First-principles data

Si(001)–SiO2 interface model 2, O atom (bonded to 2 Si at 1.61 to 1.64 Å with an angle of 148°; 2.6 Å from the defect's centre; 0.4 Å into the amorphous SiO2 from the interface) at interstitial H (charge +1; 0.2 Å into the Si from the interface) in a stack
functional: HSE06 ΔSCF
remark: atoms' shifts narrowly missed their lab check; one small model of the interface; includes a wider rearrangement of the stack; atoms move off their sites
O 1s binding energy shift relative to the average inside the defect-free amorphous SiO2: -0.25 eV

amorphous multicomponent oxide with In, Ga and Zn cations in a mole ratio of 1:2:1, O atom (neighbours Ga at 1.91 Å (which has 5 O), Ga at 1.94 Å (4 O), Zn at 2.04 Å (4 O), In at 2.14 Å (6 O)), pristine structure from quench run 4
functional: HSE06 ΔSCF on r²SCAN geometries
remark: not checked against measurements; a learned potential made the glass
O 1s binding energy relative to the average for oxygen in the defect-free film: 0.76 eV

rutile (titanium(IV) oxide), Y replacing Ti (Y_Ti), charge -1, atom: O with 2 Ti at 1.89 to 1.90 Å and 1 Y at 2.19 Å, 2.2 Å from the defect
functional: r²SCAN ΔSCF
remark: such values missed their lab check
O 1s core-level shift relative to the perfect crystal: -0.19 eV
O 1s initial-state CLS vs. defect-free bulk: -0.32 eV
screening contribution to the O 1s binding-energy shift with respect to the pristine crystal: 0.13 eV

amorphous In-Ga-Zn oxide (In:Ga:Zn = 4:2:3), O atom (of a hydroxyl; neighbours Zn at 1.98 Å (which has 4 O), In at 2.17 Å (5 O), In at 2.58 Å (5 O); H at 0.982 Å; 0.98 Å from the defect) at interstitial H (charge +1; as a hydroxyl; nearest metals Zn at 2.5 Å, In at 2.6 Å, In at 2.9 Å, In at 3.1 Å and Ga at 3.2 Å)
functional: HSE06 ΔSCF on r²SCAN geometries
remark: a learned potential made the glass; without the cell's charged background, about 0.2 eV higher per unit of positive charge
O 1s binding energy relative to the average for oxygen in the defect-free film: 1.90 eV

a-Al2O3/a-In3GaZn2O8 stack, O atom (bonded to 1 Al at 1.76 Å, 1 Ga at 1.99 Å and 1 In at 2.26 Å; 2.7 Å from the defect's centre; 0.6 Å into the amorphous In3GaZn2O8 from the interface) at an O vacancy (charge 0; 2.8 Å into the amorphous In3GaZn2O8 from the interface) in a stack
functional: PBEsol ΔSCF on HSE06 geometries
remark: atoms' shifts narrowly missed their lab check; one small model of the interface; includes a wider rearrangement of the stack; not converged with the cell's size
O 1s binding energy shift relative to the average inside the defect-free amorphous In3GaZn2O8: 0.23 eV
initial-state contribution to the O 1s core-level shift relative to the mean line position inside defect-free amorphous In3GaZn2O8: -0.16 eV

a-Al2O3/a-InGa3Zn2O8 stack, O atom (bonded to 1 Ga at 1.89 Å, 1 Zn at 1.93 Å and 1 W at 1.97 Å; bonded to the added W; 1.9 Å into the amorphous InGa3Zn2O8 from the interface) at W on Ga's site with added H (charge +3; spin moment 1 μB; 2.7 Å into the amorphous InGa3Zn2O8 from the interface) in a stack
functional: HSE06 ΔSCF
remark: atoms' shifts narrowly missed their lab check; one small model of the interface; the mean of any spin-split line; includes a wider rearrangement of the stack; a lower structure may be missing
O 1s chemical shift relative to the same atom in the absence of the defect: 0.83 eV

Al2O3 (amorphous, bare surface), O atom (bonded to O and Al of the surface) of adsorbed atomic O, coverage 0.90 × 10¹⁴ cm⁻²
functional: r²SCAN ΔSCF on r²SCAN+rVV10 geometries
remark: not checked against measurements; one small patch, and a learned potential made the glass; less sure, as electrons probably drifted into a level that the hole pulls down
ΔEB(O 1s) relative to O bound to 2 H in H2O(g): -2.59 eV
screening term in ΔEB(O 1s) relative to O bound to 2 H in H2O(g): -3.04 eV

Mo(110)/a-Al2O3/Mo(110) stack with 6.2 extra O atoms per nm², O atom (bonded to 3 Al at 1.95 to 2.02 Å and 2 Mo at 2.41 to 2.50 Å; 2.7 Å from the defect's centre; 2.2 Å into the amorphous Al2O3 from the electrode's outer plane) at an O vacancy (1.2 Å outside the electrode's outer plane) in a stack
functional: PBEsol ΔSCF on r²SCAN geometries
remark: atoms' shifts narrowly missed their lab check; one small model of the interface; the stack has a lower, rebuilt form
O 1s chemical shift relative to the same atom in the absence of the defect: 0.09 eV
initial-state contribution to the O 1s core-level shift relative to the same atom without the defect: 0.58 eV
O 1s ΔBE, final-state part (with defect minus without, same atom): -0.49 eV

amorphous multicomponent oxide with In, Ga and Zn cations in a mole ratio of 2:1:1, O atom (of those within 4 Å) whose 1s level changes most at an O vacancy holding one H (charge -1; with two electrons trapped on metals)
functional: r²SCAN ΔSCF
remark: not checked against measurements; a learned potential made the glass; without the cell's charged background, about 0.2 eV higher per unit of positive charge; most sites may ionize in a larger cell; some sites aren't minima in HSE06; some sites include a lasting rearrangement of the glass; most sites are probably less stable than at charge +1
ΔEB(O 1s) relative to the O average in the defect-free film (mean of 17 sites): -0.13 eV
minimum ΔEB(O 1s) over 17 sites, referenced to the mean for O in the defect-free film: -1.00 eV
XPS binding-energy shift of O 1s from the oxygen average in the defect-free film (highest value among 17 sites): 0.60 eV
average O 1s binding energy of the 4 sites bonded to 2 In and 1 Ga minus the average for O in the defect-free film: 0.11 eV
average O 1s chemical shift for oxygen bonded to 3 In (3 sites, relative to the mean oxygen binding energy in the defect-free film): -0.79 eV

O(2×2)/Ru(0001) surface with hcp-site O at 1/4 ML coverage, O atom (bonded to O, and to Ru of the surface) of intact adsorbed O2, coverage 0.99 × 10¹⁴ cm⁻²
functional: r²SCAN ΔSCF on r²SCAN+rVV10 geometries
remark: not checked against measurements; at best metastable, as a reacted form is lower
work-function-corrected O 1s binding energy shift vs. O with 2 bonded H neighbours in H2O vapour (Φ of the adsorbate-free surface added): -4.33 eV
initial-state O 1s CLS vs O bonded to 2 H in H2O(g), after adding Φ of the adsorbate-free surface: 1.97 eV
final-state (FS) term of the O 1s CLS (ref. O bound to 2 H in H2O gas, adsorbate-free surface WF added): -6.30 eV

reduced-density amorphous InGaZnO4 (ρ = 5.24 g cm⁻³), O atom (neighbours Ga at 1.79 Å (which has 4 O), Ga at 1.79 Å (4 O); 2.98 Å from the defect) at an O vacancy (charge +2; the missing O was bonded to 2 In and 2 Zn; nearest metals Zn at 2.3 Å, Zn at 3.1 Å, In at 3.1 Å and In at 3.2 Å)
functional: r²SCAN ΔSCF
remark: not checked against measurements; a learned potential made the glass; without the cell's charged background, about 0.2 eV higher per unit of positive charge
O 1s binding energy relative to the average for oxygen in the defect-free film: -0.54 eV

amorphous In-Ga-Zn oxide (In:Ga:Zn = 1:1:4), O atom (neighbours Ga at 1.90 Å (which has 4 O), Zn at 2.02 Å (5 O), Zn at 2.07 Å (4 O), Zn at 2.10 Å (5 O); 3.96 Å from the defect) at an O vacancy (charge 0; the missing O was bonded to 1 In, 1 Ga and 1 Zn; nearest metals Ga at 1.4 Å, Zn at 1.5 Å, In at 2.8 Å, Ga at 3.3 Å and Zn at 3.5 Å)
functional: LAK ΔSCF on r²SCAN geometries
remark: not checked against measurements; a learned potential made the glass
O 1s binding energy relative to the average for oxygen in the defect-free film: -0.25 eV

amorphous multicomponent oxide with In, Ga and Zn cations in a mole ratio of 3:2:1, O atom (neighbours Ga at 1.95 Å (which has 4 O), Ga at 1.98 Å (4 O), Zn at 2.00 Å (4 O), In at 2.06 Å (4 O); 2.88 Å from the defect) at an O vacancy holding one H (charge +1; as H on metal; the missing O was bonded to 2 In, 1 Ga and 1 Zn; nearest metals Ga at 1.9 Å, Zn at 2.5 Å, In at 2.7 Å, In at 3.1 Å and In at 3.6 Å)
functional: LAK ΔSCF on r²SCAN geometries
remark: not checked against measurements; a learned potential made the glass; without the cell's charged background, about 0.2 eV higher per unit of positive charge
O 1s binding energy relative to the average for oxygen in the defect-free film: 1.57 eV

amorphous In-Zn oxide (In:Zn = 5:1), O atom (neighbours In at 2.17 Å (which has 5 O), In at 2.19 Å (6 O), In at 2.26 Å (5 O), In at 2.28 Å (5 O)), defect-free, quenched sample 1
functional: HSE06 ΔSCF on r²SCAN geometries
remark: not checked against measurements; a learned potential made the glass
O 1s binding energy relative to the average for oxygen in the defect-free film: 0.29 eV

Si2N2O in Cmc21, Al on Si's site next to a vacancy of N, charge 0, atom: O with 1 Si at 1.61 Å and 1 Al at 1.67 Å, 1.7 Å from the defect
functional: PBEsol ΔSCF on r²SCAN geometries
remark: such values missed their lab check
O 1s core-level shift relative to the perfect crystal: -0.63 eV

orthorhombic Hf0.5Zr0.5O2(100)/amorphous SiO2 stack, O atom (bonded to 2 Hf at 2.09 to 2.10 Å and 1 Zr at 2.21 Å; 0.3 Å from the defect's centre; 5.5 Å into the orthorhombic Hf0.5Zr0.5O2 from the interface) at an O vacancy (charge +2; 5.7 Å into the orthorhombic Hf0.5Zr0.5O2 from the interface) in a stack
functional: r²SCAN ΔSCF on HSE06 geometries
remark: atoms' shifts narrowly missed their lab check; one small model of the interface; the alloy is an ordered stand-in; atoms move off their sites; the defect has rebonded away from its first site
O 1s chemical shift relative to the same atom in the absence of the defect: 1.09 eV

amorphous In-Ga-Zn oxide (In:Ga:Zn = 5:1:3), O atom (of a hydroxyl; neighbours Zn at 2.02 Å (which has 4 O), In at 2.30 Å (5 O), In at 2.55 Å (6 O); H at 0.975 Å; 0.97 Å from the defect) at interstitial H (charge -1; as a hydroxyl; nearest metals Zn at 2.6 Å, In at 2.6 Å, Zn at 3.0 Å, In at 3.0 Å and In at 3.2 Å)
functional: r²SCAN ΔSCF
remark: a learned potential made the glass; it may ionize in a larger cell; metals trap two of the electrons, and in HSE06 such forms are almost never as stable as charge +1; includes a lasting rearrangement of the glass; without the cell's charged background, about 0.2 eV higher per unit of positive charge
O 1s binding energy relative to the average for oxygen in the defect-free film: 0.66 eV

bare Si(100), with buckled dimers (p(2×2)), O atom (in OH; bonded to H, and to Si of the surface; one of 2 alike) of reacted H2O2 (split into 2 × OH (on Si)), coverage 0.85 per nm²
functional: r²SCAN ΔSCF on r²SCAN+rVV10 geometries
remark: not checked against measurements; other products may be lower
ΔBE(O 1s) vs. O bonded to H and O in H2O2(g): -3.81 eV
initial-state part of the O 1s shift (relative to O bonded to H and O in gaseous H2O2): -1.00 eV
final-state (screening) part of the O 1s shift (relative to O bonded to H and O in gaseous H2O2): -2.81 eV

amorphous multicomponent oxide with In, Ga and Zn cations in a mole ratio of 1:1:2, O atom (neighbours Zn at 1.98 Å (which has 4 O), In at 2.12 Å (4 O), In at 2.12 Å (6 O), In at 2.35 Å (5 O); 3.92 Å from the defect) at interstitial H (charge -1; as H on metal; nearest metals In at 1.8 Å, In at 1.9 Å, Zn at 2.2 Å, Zn at 2.9 Å and Zn at 3.2 Å)
functional: r²SCAN ΔSCF
remark: not checked against measurements; a learned potential made the glass; usually not the lowest form at this charge; includes a lasting rearrangement of the glass; without the cell's charged background, about 0.2 eV higher per unit of positive charge
O 1s binding energy relative to the average for oxygen in the defect-free film: -0.16 eV

amorphous multicomponent oxide with In, Ga and Zn cations in a mole ratio of 2:2:1, O atom (neighbours Zn at 1.91 Å (which has 4 O), Ga at 2.00 Å (5 O), Zn at 2.06 Å (5 O), In at 2.18 Å (5 O); 2.69 Å from the defect) at interstitial H (charge -1; as H on metal; nearest metals In at 1.9 Å, In at 1.9 Å, Zn at 3.0 Å, Ga at 3.3 Å and In at 3.4 Å)
functional: r²SCAN ΔSCF
remark: not checked against measurements; a learned potential made the glass; usually not the lowest form at this charge; without the cell's charged background, about 0.2 eV higher per unit of positive charge
O 1s binding energy relative to the average for oxygen in the defect-free film: -0.26 eV

amorphous In-Ga-Zn oxide (In:Ga:Zn = 1:3:2), O atom (neighbours Ga at 1.91 Å (which has 5 O), Zn at 1.94 Å (4 O), Zn at 2.07 Å (4 O), Zn at 2.22 Å (4 O); 3.93 Å from the defect) at an O vacancy (charge 0; the missing O was bonded to 3 In and 1 Ga; nearest metals Ga at 1.7 Å, In at 2.2 Å, In at 2.5 Å, In at 2.6 Å and Zn at 3.1 Å)
functional: HSE06 ΔSCF on r²SCAN geometries
remark: not checked against measurements; a learned potential made the glass
O 1s binding energy relative to the average for oxygen in the defect-free film: 0.22 eV

(101) face of alpha-cristobalite SiO2 carrying 4.9 hydroxyls per square nanometre as single silanols, O atom (in Cl3GeH2HfO3; bonded to H and Ge; accepting an H bond from O, donating an H bond to O; one of 2 alike) of the adsorbed product of the step Ge-O-H* + HfCl4 → Ge-O-HfCl3* + HCl (earlier: GeCl4 binds at O-H and loses Cl as HCl, then H2O replaces the grafted group's Cl with OH, releasing HCl (three times)), coverage 0.61 × 10¹⁴ cm⁻²
functional: r²SCAN ΔSCF on r²SCAN+rVV10 geometries
remark: not checked against measurements; the product may have lower forms
ΔEB(O 1s) relative to O bound to 2 H in H2O(g): -2.03 eV
O 1s BE shift, initial-state part (reference: O bonded to 2 H in gas-phase H2O): 0.63 eV
screening term in ΔEB(O 1s) relative to O bound to 2 H in H2O(g): -2.66 eV

amorphous Al2O3 between TiN(001) electrodes with 5.2 more O per nm², O atom (bonded to 2 Al at 1.78 to 1.80 Å and 1 Ti at 2.03 Å; 3.0 Å from the defect's centre; 2.1 Å into the amorphous Al2O3 from the electrode's outer plane) at an N vacancy (in the electrode's outer plane) in a stack
functional: PBEsol ΔSCF on r²SCAN geometries
remark: atoms' shifts narrowly missed their lab check; one small model of the interface; the stack has a lower, rebuilt form; includes a wider rearrangement of the stack; atoms move off their sites
O 1s chemical shift relative to the same atom in the absence of the defect: 1.42 eV
initial-state contribution to the O 1s core-level shift relative to the same atom without the defect: 1.90 eV
O 1s ΔBE, final-state part (with defect minus without, same atom): -0.48 eV

monoclinic HfO2(001) slab contacted on both sides by TiN(111), O atom (bonded to 2 Hf at 2.11 to 2.36 Å and 3 Ti at 2.12 to 2.38 Å; 1.4 Å outside the electrode's outer plane) in a stack
functional: LAK ΔSCF on r²SCAN geometries
remark: atoms' shifts narrowly missed their lab check; one small model of the interface; the shift's zero is unsure by a few tenths of an eV
core-level shift (CLS) of O 1s from its mean binding energy in (001)-oriented monoclinic HfO2 between 3 and 5.5 Å from the metal: 0.17 eV

amorphous multicomponent oxide with In, Ga and Zn cations in a mole ratio of 4:1:1, O atom (neighbours In at 2.06 Å (which has 4 O), Ga at 2.14 Å (5 O), In at 2.19 Å (5 O), Zn at 2.28 Å (5 O); 2.59 Å from the defect) at an O vacancy (charge +2; the missing O was bonded to 3 In and 1 Ga; nearest metals In at 2.2 Å, In at 2.4 Å, Ga at 2.6 Å, In at 2.8 Å and In at 3.8 Å)
functional: r²SCAN ΔSCF
remark: not checked against measurements; a learned potential made the glass; without the cell's charged background, about 0.2 eV higher per unit of positive charge
O 1s binding energy relative to the average for oxygen in the defect-free film: 0.69 eV

tetragonal rutile tin(IV) oxide, Ga-H pair (Ga_Sn–H_i), charge 0, atom: O with 1 H at 0.98 Å, 2 Sn at 2.17 Å and 1 Ga at 2.24 Å, 1.0 Å from the defect
functional: r²SCAN ΔSCF
remark: such values missed their lab check
O 1s core-level shift relative to the perfect crystal: 1.84 eV
O 1s initial-state CLS vs. defect-free bulk: 1.39 eV
screening contribution to the O 1s binding-energy shift with respect to the pristine crystal: 0.45 eV

amorphous multicomponent oxide with In, Ga and Zn cations in a mole ratio of 5:1:6, O atom (of a hydroxyl; neighbours In at 2.16 Å (which has 6 O), Zn at 2.16 Å (5 O), Zn at 2.18 Å (5 O); H at 0.966 Å; 0.97 Å from the defect) at interstitial H (charge +1; as a hydroxyl; nearest metals Zn at 2.6 Å, Zn at 2.6 Å, In at 2.6 Å, Zn at 2.8 Å and Zn at 2.8 Å)
functional: HSE06 ΔSCF on r²SCAN geometries
remark: a learned potential made the glass; includes a lasting rearrangement of the glass; without the cell's charged background, about 0.2 eV higher per unit of positive charge
O 1s binding energy relative to the average for oxygen in the defect-free film: 1.23 eV

Al2O3/SiO2 on Si(001), O atom (bonded to 2 Si at 1.62 to 1.63 Å with an angle of 114°; 1.9 Å into the amorphous SiO2 from the SiO2/Al2O3 interface nearest the channel's upper face) in a stack
functional: HSE06 ΔSCF
remark: atoms' shifts narrowly missed their lab check; one small model of the interface
shift in oxygen 1s binding energy from the average for atoms inside the amorphous SiO2 layer atop the channel: 0.28 eV

pristine molybdenum (110) substrate, O atom (bonded to C, and to 2 Mo of the surface; one of 2 alike) of intact adsorbed tricarbonyl(2,3-dimethylbutadiene)ruthenium, coverage 0.89 × 10¹⁴ cm⁻²
functional: PBEsol ΔSCF on r²SCAN+rVV10 geometries
remark: not checked against measurements; at best metastable, as a reacted form is lower
O 1s binding energy shift vs. C-bonded O in gaseous Ru(dmbd)(CO)3 after adding the work function of the surface without the adsorbate: -2.88 eV

monoclinic HfO2(001) film on an amorphous SiO2 substrate, O atom (bonded to 4 Hf at 2.07 to 2.30 Å; 2.1 Å from the defect's centre; 5.2 Å into the monoclinic HfO2 from the interface) at interstitial H (charge -1; 4.5 Å into the monoclinic HfO2 from the interface) in a stack
functional: r²SCAN ΔSCF on HSE06 geometries
remark: atoms' shifts narrowly missed their lab check; one small model of the interface
O 1s chemical shift relative to the same atom in the absence of the defect: -0.55 eV

amorphous Al2O3 film on bixbyite-phase In2O3(001), O atom (bonded to 3 Al at 1.78 to 2.06 Å; 2.2 Å from the defect's centre; 5.4 Å into the amorphous Al2O3 from the interface) at interstitial H (charge +1; 4.2 Å into the amorphous Al2O3 from the interface) in a stack
functional: r²SCAN ΔSCF on HSE06 geometries
remark: atoms' shifts narrowly missed their lab check; one small model of the interface; includes a wider rearrangement of the stack; includes this model's interface dipole
core-level O 1s binding-energy shift (relative to the mean line inside the bixbyite In2O3 without the defect): 1.52 eV

bare Cu(111), O atom (bonded to C, and to Cu of the surface) of intact adsorbed MeCHO, coverage 1.14 per nm²
functional: r²SCAN ΔSCF on r²SCAN+rVV10 geometries
remark: not checked against measurements
core-level O 1s binding-energy shift (relative to O bonded to C in gaseous MeCHO, after adding the adsorbate-free surface's work function): -1.81 eV
initial-state part of the O 1s shift (relative to O bonded to C in gaseous MeCHO, after adding the adsorbate-free surface's work function): 2.14 eV
final-state (screening) part of the O 1s shift (relative to O bonded to C in gaseous MeCHO, after adding the adsorbate-free surface's work function): -3.95 eV